formula & case & method & remark & harmonic wavenumber of the lowest mode in the band [cm⁻¹] & harmonic wavenumber of the highest mode in the band [cm⁻¹] \\
\hline
clean Ru(0001) surface & band of the symmetric stretch of H bonded to Ru and Si (mixed with the antisymmetric stretch of H bonded to Ru and Si; 2 modes per cell) at the reacting site before the step Cl* + SiH3* → SiH3Cl (earlier: SiH3Cl dissociates at its bond to Cl), 1.0 nm² cell & r2SCAN+rVV10 & such values missed their lab check in r2SCAN+rVV10 & 1771 & 1789 \\